With rigid-ion Morse (force field), we obtain for MgZnGe2O6 (R3, #146) (uniaxial [11-20] strain of +1.2%) a volume of 9.9 Å³/atom.

With PBEsol, we obtain for tetragonal PbTiO3 (P4mm) (+2% biaxial strain in the (001) plane) (remark: doubtful) a mean electron effective mass of 0.77 m_e.

Calculations on HfZr2NbO8 (Pmm2) with PBEsol yield a volume of 10.8 Å³/atom.

Calculations on ZrTaSe2Te2 (P2/m, #10) with PBEsol yield a density of 7.580 g/cm³, a mean distance to the nearest neighbour of 2.677 Å, a lattice constant a of 6.338 Å, a lattice constant b of 3.608 Å, a lattice constant c of 6.568 Å and a β of the conventional cell of 91.71 °.

With PET-OMAD-S (machine-learned potential), we obtain for AgCuCl2 (P3m1, #156) (under 4 GPa) a volume of 19.3 Å³/atom.

With PBEsol, we obtain for Ag2AuSn (Fm-3m, #225) (in the unit cell of Ag2NiSn) a density of states within about 0.2 eV of the Fermi level of 0.234 states/eV per atom and a mean Fermi velocity of 11.74 10⁵ m/s.

Calculations on GdPtGa (Pnma, #62) with PBE+U yield a formation energy of -1.04 eV/atom.

Calculations on CuIn4 (I4/mmm) (-3% uniaxial strain along [100]) with PBE yield a lattice constant c of 22.16 Å, a density of 7.355 g/cm³, a mean distance to the nearest neighbour of 3.003 Å, a shortest distance from Cu to its first shell of neighbours of 2.870 Å, a longest distance from Cu to its first shell of neighbours of 2.870 Å and a mean transverse strain of 1.550 %.

With LDA, we obtain for ferrous chloride (FeCl2) (R-3m, #166) a density of states within about 0.2 eV of the Fermi level of 0.823 states/eV per atom, a mean Fermi velocity of 1.395 10⁵ m/s, a spin polarisation near the Fermi level of -100 % and a largest spin moment on one atom of 3.438 μB. Experiment gives it an ordered moment of 4.4 μB (hexagonal, for Fe, neutron diffraction).

With r²SCAN, we obtain for Na3BN2 (P21/c, #14) (biaxially strained by +1.6% in the (100) plane) a mean electron effective mass of 0.46 m_e.

With PBE, we obtain for Ta3SnS6 (P63/mcm, #193) (biaxially strained by -3% in the (0001) plane) a calculated band gap of 0.00 eV.

With r2SCAN+rVV10, we obtain for FeBi (Cmcm, #63) (remark: not the ground state) a calculated band gap of 0.00 eV.

With MACE-MPA-0 (machine-learned potential), we obtain for ordered NbAs0.5P0.5 (Imm2, #44) (+1% uniaxial deformation along [100], cell otherwise fixed) a lowest optical phonon at the zone centre (negative if imaginary) of 120.9 cm⁻¹.

With PW91, we obtain for YScN2 (C2/m, #12) (uniaxial [100] strain of +0.8%) a volume of 13.3 Å³/atom.

Calculations on B20 nickel monosilicide (P213, #198) with PBEsol yield a density of states within about 0.2 eV of the Fermi level of 0.349 states/eV per atom.

Calculations on zirconium diselenide (ZrSe2) (Fm-3m, #225) with rVV10 yield a formation energy of -1.00 eV/atom.